| Formula | Space group | System | Theory | a-axis length [angstrom] | Lattice constant c [angstrom] | Mean distance between the dopant and its 12 nearest neighbours [angstrom] | Volumetric strain based on volume per atom [%] |
|---|---|---|---|---|---|---|---|
| strontium platinum arsenide SrPtAs | P63/mmc, No. 194 | strontium-site calcium, x_Ca = 12.5% | DFT (r2SCAN) | 4.254 | 8.998 | 3.304 | -0.900 |